Formula; Symmetry; System; Method; Mean atomic volume [Å3/atom]
TaNbP4; Cm, #8; [100] axis strained uniaxially by +3.6%; AM05; 15.8